DFT results

ThOSe (P4/nmm, tetragonal), (100) face by r2SCAN+rVV10 => ionisation potential (IP) with the slab's exchange-correlation functional 4.39 eV, χ (same functional as the slab calculation) 3.22 eV